Q: What does r2SCAN+rVV10 give for a surface Mo atom (bonded to 10 Mo, and to S of the adsorbate; level with the adsorbate-free surface's top heavy atom; one of 2 alike) beside the adsorbed product of the step EtSH → SEt* + H* (EtSH dissociates at a bond to H) on adsorbate-free Mo (110) facet (surface coverage 0.89 nm⁻²) (remark: the product may have lower forms)?
A: The shortest bond length Mo-Mo is 2.68 Å, the longest bond length Mo-Mo is 3.23 Å and the bond length Mo-S (to the adsorbate) is 2.41 Å.